IGZO (P2/m, no. 10), W on the In site next to a native O interstitial (W_In–O_i), cation-ordered structure, In site coordinated by 6 O, average distance 2.19 Å, total magnetic moment 1 μB for q = +2 and 0 μB for q = +1, metastable configuration for q = +2 by DFT (r2SCAN) (remark: one charge is never the lowest (negative U); one charge would lose its carrier to a band) -> mass-weighted atomic displacement between the relaxed +2 and +1 charge states 5.21 amu^½ Å, largest atom displacement on changing charge state, +2/+1 0.33 Å
amorphous multicomponent oxide with In, Ga and Zn cations in a mole ratio of 2:1:3, O atom (bonded to 1 In and 3 Zn; 2.82 Å from the defect) at an O vacancy (charge +2; the missing O was bonded to 1 In and 3 Zn; nearest metals Zn at 1.9 Å, Zn at 2.1 Å, In at 2.5 Å, Zn at 2.6 Å and Zn at 3.1 Å) by DFT (r2SCAN) (remark: not checked against measurements; a learned potential made the glass; without the cell's charged background, about 0.2 eV higher per unit of positive charge; with the core hole its sign may differ) -> initial-state chemical shift of the O 1s binding energy from its mean in the defect-free film -0.02 eV, initial-state oxygen 1s core-electron binding energy minus that of the same atom without the defect 0.25 eV
C-for-Si substitution in the near-interface region of the SiO2/4H-SiC(11-20) stack, 4H-SiC side of interface 1, 0.9 Å deep, C_3O_1 site by TASK (remark: one site in one model; shallow levels aren't counted) -> stable charge state in the p-type limit (EF at the top of the 4H-SiC valence band) 0.00 e, q at EF = E_CBM (4H-SiC) -1 e
(0001)-oriented hexagonal La2O3 with a hydroxylated surface carrying 10.0 OH sites per nm², C atom (in C6H17HfN2O; bonded to 3 H and C; one of 2 alike) of the adsorbed product of the step O-Hf(NEtMe)3* + H2O → O-Hf(NEtMe)2(OH)* + HNEtMe (earlier: Hf(NEtMe)4 binds at O-H and loses NEtMe as HNEtMe), coverage 0.83 × 10¹⁴ cm⁻² by r²SCAN ΔSCF on r²SCAN+rVV10 geometries (remark: its lab check passed, but had no case like this; one of several forms of this termination; the surface is metastable, as it has a lower form; the product may have lower forms; a little less sure, as it converged slowly) -> C 1s core ionization energy (relative to the vacuum level of the surface with no adsorbate, calibrated using one experimental peak) 288.68 eV
near-surface diffusion of N deeper into Ni/Si-terminated NiSi(010), lattice setting b < a < c, most weakly held atom of the N overlayer at 10.4 × 10¹⁴ atoms/cm² (6 per cell), the remaining atoms left on the surface, initial state the most stable site at depth ≤ 2.15 Å, final state the most stable site at depth 2.15–4.3 Å by RPBE on rescaled rev-vdW-DF2 geometries (remark: not checked against measurements; a host atom moved far off its site; metastable, as a structure with a displaced host atom lies lower; a whole plane shifted sideways, so it may depend on the slab's size; not the effective barrier, as the route passes a lower minimum that would trap the atom) -> ETS − EIS without zero-point energy 1.54 eV
4H-SiC (P63mc), Be on Si's site next to interstitial F, 4H polytype, charge -1, C1 symmetry, atom: the defect's F, with 1 C and 1 Be as neighbours by DFT (r2SCAN) -> ωE (stiffest axis, all other atoms clamped) 775 cm^-1, middle principal Einstein frequency of the atom with the rest of the lattice held fixed 273 cm^-1, ν̃_E (softest axis, all other atoms fixed) 139 cm^-1
gas-phase oxidative addition TaHCp2 + Si2H6 → TaH(SiH3)2Cp2 by PW6B95-D3(BJ)//ωB97X-D3(BJ) (remark: the same calculation in ωB97M-V missed its lab check on activation energies; spin-contaminated; strong spin-orbit coupling is left out) -> activation enthalpy at 298 K relative to the separated reactants on the singlet surface 9.8 kJ mol⁻¹
baddeleyite-type hafnium oxide, Sn on the Hf site next to the Li interstitial (Sn_Hf–Li_i), global-minimum configuration found for each charge state by DD-r²SCAN (remark: not checked against measurements) -> relaxation volume ΔV_rel of the +1 charge state, Fermi energy at the valence band edge 3.0 Å³, trace of the relaxation volume tensor for q = +1, EF at the CBM 4.3 Å³, dE_f/dε_∥ ((001) biaxial strain, tension positive, charge state +1, EF = E_VBM) 13 meV/%, dE_f/dε (uniaxial stress ∥ [100], tensile ε > 0, q = +1, EF = E_VBM) -2 meV/%